Simulation summary

| compound | system | theory | remark | integrated IR absorption intensity per cell, summed over both in-plane polarisations [km/mol] |
|---|---|---|---|---|
| hydroxylated (101) face of α-cristobalite SiO2 with 4.9 OH nm⁻² present as single silanols | band of the bend of OH bonded to Ge (the higher in wavenumber of 2 such; one mode per cell) at the reacting site after the step Ge-O-H* + HfCl4 → Ge-O-HfCl3* + HCl (earlier: GeCl4 binds at O-H and loses Cl as HCl, then H2O replaces the grafted group's Cl with OH, releasing HCl (three times)), 1.6 nm² surface cell | DFT-PBEsol | not checked against measurements; the product may have lower forms; rough, from few k-points | 78 |